First-principles data

We ran r2SCAN on Co8Pd (I4/mmm) and found that its shear modulus G is 97 GPa and its Young's modulus of elasticity is 250 GPa.